{"compound": "ScNi2Zn2", "space_group": "C2/m", "method": "r²SCAN", "ε_1 at 633 nm": -1.6, "imaginary permittivity ε″ at 633 nm": 19}
{"compound": "SnCuPtSc", "space_group": "F4̄3m", "method": "r²SCAN", "ε_1 at 633 nm": -11, "imaginary permittivity ε″ at 633 nm": 22}
{"compound": "Sn₂RuLa", "space_group": "Cmcm", "method": "r²SCAN", "ε_1 at 633 nm": 0.14, "imaginary permittivity ε″ at 633 nm": 11}
{"compound": "Cr₂ScC₂", "space_group": "Fddd", "method": "r²SCAN", "ε_1 at 633 nm": 1.0, "imaginary permittivity ε″ at 633 nm": 16}
{"compound": "MoTaC", "space_group": "C2/m", "method": "r²SCAN", "ε_1 at 633 nm": 2.9, "imaginary permittivity ε″ at 633 nm": 24}
{"compound": "RuFeMnV", "space_group": "F4̄3m", "method": "r²SCAN", "ε_1 at 633 nm": 1.4, "imaginary permittivity ε″ at 633 nm": 37}
{"compound": "MoWY₂C₃", "space_group": "Cm", "method": "r²SCAN", "ε_1 at 633 nm": 3.5, "imaginary permittivity ε″ at 633 nm": 14}
{"compound": "Rh₃PrB₂", "space_group": "P6/mmm", "method": "r²SCAN", "ε_1 at 633 nm": -3.6, "imaginary permittivity ε″ at 633 nm": 17}